First-principles data

| crystal | symmetry | case | experimental value | method | remark | result |
|---|---|---|---|---|---|---|
| RaNiIO6 | P312 | - | - | DFT-r2SCAN | the magnetic order is undecided | net magnetic moment μ 0.11 Bohr magnetons per atom |
| ramsdellite-type titanium(IV) oxide | - | - | density = 3.87 g/cm³ (TiO2-R (ramsdellite)); TiO2 (anatase, I41/amd): smallest direct gap = 3.5 eV | DFT-HSE06 | - | theoretical smallest valence-to-conduction band separation at the same k-point 4.28 eV; ρ 3.89 g/cm3; decomposition energy (negative if stable) 62 meV atom⁻¹ |
| AgCoF$_4$ | Cmmm, No. 65 | - | - | r²SCAN+U | - | E$_{form}$ -1.83 eV atom⁻¹ |
| LaSeS | P2$_1$/c, No. 14 | - | - | DFT-HSE06 | - | theoretical bandgap 0.31 eV |
| VPd$_2$ | Immm, No. 71 | - | - | DFT-r2SCAN | - | modulus of elasticity in shear 78 GPa; Young modulus 203 GPa |
| CsLiHgCl4 | P2 | - | - | HSEsol | - | theoretical smallest valence-to-conduction band separation at the same k-point 4.41 eV; ρ 3.66 g/cm3; decomposition energy (negative if stable) 16 meV atom⁻¹ |
| nitratine (nitrate of soda) | - | - | density = 2.25 g/cm³ (soda-niter), cohesive energy = 1795.4 kJ/mol (298 K) | DFT-r2SCAN | - | ρ 2.32 g/cm3; decomposition energy (negative if stable) -249 meV atom⁻¹; cohesive energy per atom 3.88 eV atom⁻¹ |
| MnPtGe | Pnma, No. 62 | no spin | - | DFT-r2SCAN | - | theoretical bandgap 0.00 eV |